DFT results

PBEsol on HSE06 geometries predicts that a H–Si defect pair (H_i–Si_Zr) in monoclinic ZrO2 (charge 0, spin 1/2, about C1 symmetry, nucleus: Si with 3 O at 1.63 to 1.66 Å and 1 Zr at 2.87 Å, part of the defect and with the most spin) (remark: this charge is never the stable one) has a net spin on the atom (in its Voronoi cell) of 0.361 electrons.
harmonic transition-state theory on rev-vdW-DF2 gives the reaction Cu(dmap)2* → Cu(dmap)* + dmap* on Al-terminated θ-CuAl2(001) precovered with 10.9 O per nm² (1.83 nm² cell, dmap: 1-dimethylamino-2-propoxide) (remark: this method missed its lab check on clean surfaces' barriers; the layer has a lower arrangement that the search missed; the surface itself rearranges; the layer rearranges into a higher form than its reference, and a lower one may exist) a log10 of the reaction probability per collision from the gas (300 °C, if the layer doesn't block it) of 0.0.
r2SCAN+rVV10 gives the reaction Hf(tfac)4* → Hf vacancy + Hf(tfac)4(g) (tfac = trifluoroacetylacetonate) at a top Hf atom (originally bonded to 4 O and 3 Cl) on Cl-terminated m-HfO2(-111) (9.2 Cl nm⁻²) (surface unit cell of 1.31 nm²) (remark: not checked against measurements; crowded by its periodic images; includes the strain of a crowded layer; may include a rearrangement of the surface) a desorption energy of the etch product of 1.66 eV.
r2SCAN+rVV10 gives the ligand transfer O* + NbCl5 → O-NbCl4* + Cl*, which hands Cl to a top Al atom (originally bonded to 3 O) on bare amorphous Al2O3 (1.11 nm² cell) (remark: not checked against measurements; one patch of a glass that a learned potential made) a reaction energy (from the separated reactants to the product) of -2.32 eV.
rev-vdW-DF2//r2SCAN+rVV10 predicts that the reaction O-H* + ZrCp(NMe2)3 → O-Zr(NMe2)3* + CpH (first ligand exchange) on hydroxylated α-cristobalite SiO2(101) (single silanols, 4.9 OH/nm²) (1.63 nm² surface cell) (remark: r2SCAN+rVV10 missed its lab check on barriers; a barrierless path may exist; a higher saddle may lie on the way) has an activation barrier (from the adsorbed state) of 0.80 eV and a transition-state energy (relative to the separated reactants) of -0.19 eV.
PBEsol predicts that polar orthorhombic (Pca21) HfO2 with La on 12.5% of the cation sites and compensating vacancies on 3.12% of the O sites, with the dopants filling adjacent cation planes in turn, normal to the polar phase's b axis (stress-free, Hf28La4O62 cell) (remark: not checked against measurements) has a mean optical permittivity of 5.06.
ωB97M-V/SMD//B3LYP-D4 gives TS3 of aqueous Zr-O bond cleavage in Zr(OH)3-OZr(OH)3 (a ZrO2 cluster model) by H2O2 with its O-O bond intact (3 further explicit waters, etchant at 1 mol/L, a path on which the metal first binds the new group; at this point: Zr-O forms, Zr-O breaks and H transfer) a Zr-O Wiberg bond order (bond to the leaving group) of 0.10, an intrinsic atomic orbital charge on the central Zr of 1.74 e, an intrinsic atomic orbital charge on the leaving O of -0.84 e and a Zr-O Wiberg bond order (forming bond) of 0.27.
r2SCAN-D4/SMD//B3LYP-D4 gives Ge-Ge bond cleavage by HF in the germanium cluster model Ge(OH)F2-GeH3 in water (3 extra explicit H2O, [etchant] = 1 M, associative pathway) (remark: this method missed its lab check) a Gibbs energy of the reactant complex relative to the separated reactants (25 °C) of 18.2 kJ/mol, a Gibbs energy of the first transition state relative to the separated reactants (Ge-F forms and H transfer, 25 °C) of 19.7 kJ/mol, a Gibbs energy of the intermediate relative to the separated reactants (adduct, 25 °C) of 15.2 kJ/mol, a Gibbs energy of the second transition state relative to the separated reactants (Ge-Ge breaks and H transfer, 25 °C) of 172.5 kJ/mol and a Gibbs energy of the product complex relative to the separated reactants (25 °C) of 15.6 kJ/mol.